Simulation summary

Within r2SCAN+D3(BJ), P at the S position (site 2 of 6) in ZrSnPtS<sub>6</sub> (P3m1) (1 out of 24) is found to have a lattice constant a of 3.638 Å, a lattice constant c of 16.38 Å, a mean distance from the doped site to its 3 nearest neighbours of 2.564 Å and a change in volume per atom of -2.399 %.
Within DFT (r2SCAN), tetragonal lithium aluminum selenide (LiAlSe2) (I-42d) is found to have an energy of formation of -1.3 eV per atom.
Within DFT (PBEsol), Ga<sub>3</sub>NAsSb (Imm2) is found to have a volume of 20 Å³ per atom.
Within DFT (r2SCAN), Pb<sub>4</sub>SnSe<sub>2</sub>Te<sub>3</sub>(010) (Cm) (4.4-Å-thick slab) is found to have an ionization potential of 4.9 eV.